Computed values

Q: What does DFT (PBEsol) give for monoclinic ordered Hf0.5Zr0.5N (C2/m, monoclinic)?
A: The mean N–neighbor distance (6 nearest neighbors) is 2.263 Å.

Q: What does DFT (PBEsol) give for Hf2ZrCBN (Pc) (2 + 2 superlattice)?
A: The mean N–neighbor distance (6 nearest neighbors) is 2.307 Å and the mean B–neighbor distance (6 nearest neighbors) is 2.352 Å.